Computed values

MnCu3Al4 (110) surface (P4/mmm), thickness t = 8.2 Å by DFT (r2SCAN) -> E_surf 1.23 J/m2
CaZnSn (P63mc), In substitutional on Sn (In_Sn), on 1 of 8 sublattice sites by DFT-PBEsol -> density of electronic states g(E) within roughly 0.4 eV on either side of the Fermi level 0.176 states/eV per atom
La3Sn4Bi (I4/mcm), Mg substitutional on Sn (Mg_Sn), on 1 of 16 sublattice sites by hybrid DFT (HSE06) -> substitution energy E_sub 0.14 eV
Tl2CdGeSe4 (I-42m), neutral missing Tl atom (v_Tl), supercell of 32 atoms by DFT (LDA) -> calculated max. energy gap near EF 1.096 eV, calculated E_LUMO − E_HOMO 0.000 eV; vs experiment: undoped Tl2CdGeSe4 (tetragonal, I-42m): band gap = 1.71 eV
Rb2MgClBr3 (100) surface (Immm), thickness t = 7.5 Å by r2SCAN+D3(BJ) -> E_surf 0.29 J/m2
ScHfTaO6 (P42nm) by DFT (r2SCAN) -> hole effective mass (harmonic mean over directions) 2.076 m₀
HfV2O6 (C2/m) by r2SCAN+D3(BJ) -> net magnetization 0.22 μ_B/atom
SnGe3C2 (11-20) surface (P3m1), thickness t = 5.4 Å by DFT (r2SCAN) -> density of electronic states g(E) within roughly 0.2 eV on either side of the Fermi level 0.273 states/eV per atom
Na2ZnGe2Se6 (Fmmm), In substitutional on Zn (In_Zn), on 1 of 4 sublattice sites by DFT (r2SCAN) -> lattice parameter a 11.11 Å, unit-cell parameter b 11.12 Å, cell parameter along the c axis 19.02 Å, average distance from the impurity site to the 4 nearest atoms 2.620 Å, volume change per atom 0.790 %
Mn5Si3 (P63/mcm) by DFT (r2SCAN) -> density of electronic states g(E) within roughly 0.4 eV on either side of the Fermi level 0.928 states/eV per atom
Ti3Pd5 (P4/mmm), W substitutional on Pd (W_Pd) (next to 5 Pd and 5 Ti), on 1 of 20 sublattice sites by PET-OMat-S (machine-learned potential) -> substitution energy E_sub 2.67 eV
Na2CdSTe (11-20) surface (P3m1), thickness t = 11.4 Å by DFT (LDA) (remark: doubtful: it includes the strain energy of another functional's geometry) -> E_surf 0.47 J/m2
Ba3Zn4Ge2 (010) surface (C2/m), thickness t = 8.8 Å by SOGGA (remark: doubtful: it includes the strain energy of another functional's geometry) -> E_surf 0.79 J/m2
Zr2Nb2C3 (R3m), neutral missing Nb atom (v_Nb) (3-fold site), supercell of 28 atoms by DFT-PBEsol -> density of electronic states g(E) within roughly 0.4 eV on either side of the Fermi level 0.440 states/eV per atom
InCoF6 (R-3), neutral In interstitial, 32-atom cell by LDA+U (remark: doubtful: the cells may differ in a second way, such as a distortion that only some of them made, so their differences needn't come from the stated change) -> density of electronic states g(E) within roughly 0.4 eV on either side of the Fermi level 0.128 states/eV per atom
LaNiRuGe2 (I-4m2), neutral Ge-on-Ru antisite defect (Ge_Ru), 25-site supercell, all Δμ = 0 relative to the elemental phases by vdW-DF (remark: doubtful: it includes the strain energy of another functional's geometry) -> E_f 1.27 eV